r2SCAN on r2SCAN+rVV10 geometries run on pristine Mo(110), surface Mo atom (bonded to H and 10 Mo, and to 2 C of the adsorbate; level with the adsorbate-free surface's top heavy atom) beside the adsorbed product of the step Cu(acac)2 → Cu(acac)* + acac*, at a coverage of 0.89/nm² (remark: the product may have lower forms) finished: Bader charge of Mo (ground state) = 0.15 e, Bader charge of Mo (with the core hole, counting its charge) = -0.30 e